compound & case & functional & remark & breaking O-H bond distance at the TS [Å] & ν_imag of the transition state (magnitude, slab frozen) [cm^-1] & net adsorbate charge at the transition state from Bader analysis [e] & ΔZPE‡ (forward) [eV] \\
\hline
bond-breaking step H2O* → OH* + H* on fluorine-precovered molybdenum (321), 10.8 F nm⁻² & 1.11 nm² cell & rev-vdW-DF2 & the barrier may be too high, as the path starts above the reactants' lowest state; the layer rearranges into a higher form than its reference, and a lower one may exist & 1.22 & 1270 & -0.31 & -0.18 \\